First-principles data

tetragonal MnFePdNi(110) surface (space group P4mm, no. 99), t_film = 7.6 Å by PBEsol -> net magnetization 1.92 Bohr magnetons per atom
Si5C3Ge2 (space group C2), (100) surface, 15.3 Å film by LAK (remark: doubtful: it includes the strain energy of another functional's geometry) -> γ_surf 1.68 J/m²
tetragonal TiTaRu2(110) surface (space group P4/mmm, no. 123), t_film = 8.8 Å by PBE -> electronic density of states near the Fermi level (within about 0.2 eV) 0.725 states/eV per atom
rhombohedral VMnO3 (space group R32, no. 155) by LDA -> largest local spin magnetic moment μ_spin 3.859 μB
tetragonal Ga4AlPAs4 (space group I-4m2, no. 119) by PBE+D3 -> hole effective mass (harmonic mean over directions) 0.122 m_e
Al4PAs3 (space group Amm2) by PBEsol (remark: doubtful) -> mean high-frequency relative permittivity 9.237, mean long-wavelength refractive index 3.039
cubic CsRbSnBr6 (space group F-43m, no. 216), neutral Rb vacancy defect, cell size N_atoms = 36 by PBEsol -> average outward displacement of the defect's nearest neighbors 0.075 Å, maximum change in position of a host atom 0.077 Å
tetragonal Li4Cu3AgS4 (space group I-42m, no. 121) by PBEsol -> density 4.269 g/cm³, mean distance to the closest neighbouring atom 2.399 Å, lattice constant a 5.639 Å, cell parameter along the c axis 11.12 Å, Cu–neighbour distance averaged over the 10 closest atoms 2.647 Å, Ag–neighbour distance averaged over the 10 closest atoms 2.692 Å
monoclinic zirconium titanate(001) surface (space group C2/m, no. 12), t_film = 19.4 Å by PBEsol -> E_vac − E_CBM 5.29 eV
Bi2Sb4Se3Te6 (space group C2/m), sheet, 1 layer by PBE+D3(BJ) -> ionisation energy 5.06 eV
orthorhombic SnGeSi2O8 (space group Pmmm, no. 47) by MACE-MPA-0 (machine-learned potential) -> cell volume per atom 9.6 Å³ per atom
tetragonal TaMo5 (space group P4/mmm, no. 123) by PET-OMAD-S (machine-learned potential) -> cell volume per atom 15.7 Å³ per atom